- tetragonal Al<sub>4</sub>NiAgRu<sub>2</sub> in #99: DFT-r2SCAN formation enthalpy -0.6 eV per atom
- cubic SnSTe in #216: TM mean density of states in a window of roughly ±0.4 eV centred on E<sub>F</sub> 0.303 states/eV per atom